Crystal  Space group  System  Functional  Remark  Surface energy [J/m²]
HgTm(110) slab  Pm-3m, No. 221  7.8-Å-thick slab  DFT (PBEsol)  -  0.90
ThAsS(101) slab  P4/nmm, No. 129  10.7-Å-thick slab  r2SCAN+D4  -  1.03
PdCo6(100) slab  I4/mmm, No. 139  5.1-Å-thick slab  MEAM (force field)  doubtful: the cells may differ in a second way, such as a distortion that only some of them made, so their differences needn't come from the stated change  2.28
Ni7Ge2Si(100) slab  I4/mmm, No. 139  7.2-Å-thick slab  DFT (r2SCAN)  -  1.60
ordered BaSe0.8Te0.2(100) slab  Immm, No. 71  7.0-Å-thick slab  DFT (PBEsol)  -  0.69
CdPb2Se2Te(010) slab  Immm, No. 71  9.1-Å-thick slab  DFT (PBEsol)  -  0.29
Mo2W2V7(100) slab  C2/m, No. 12  10.8-Å-thick slab  DFT (PBEsol)  -  3.39
AuSrSbTe3(010) slab  P21/m, No. 11  11.0-Å-thick slab  DFT (PBEsol)  -  0.44
NiNb(110) slab  P4/mmm, No. 123  3.8-Å-thick slab  optB88-vdW  doubtful: it includes the strain energy of another functional's geometry  2.26
InAl4P5  I-4  (100) surface, 4.4 Å film  rMS-RPBEl  doubtful: it includes the strain energy of another functional's geometry  1.10
CuAlSe2  P42/m  (101) surface, 8.3 Å film  DFT (LDA)  doubtful: it includes the strain energy of another functional's geometry  0.44
AlB2-type TaB2(10-11) slab  P6/mmm, No. 191  16.6-Å-thick slab  rev-vdW-DF2  doubtful: it includes the strain energy of another functional's geometry  1.87
MgBaS2(100) slab  Pmmn, No. 59  12.5-Å-thick slab  WC  doubtful: it includes the strain energy of another functional's geometry  0.62
ordered Sn0.8Ge0.2Te(11-20) slab  R-3m, No. 166  8.8-Å-thick slab  mBEEF  doubtful: it includes the strain energy of another functional's geometry  0.19
Ti6NO  P-31c  (10-11) surface, 8.0 Å film  DFT (LDA)  doubtful: it includes the strain energy of another functional's geometry  2.66
In4AuNi(101) slab  P4/mmm, No. 123  7.3-Å-thick slab  DFT (r2SCAN)  -  0.80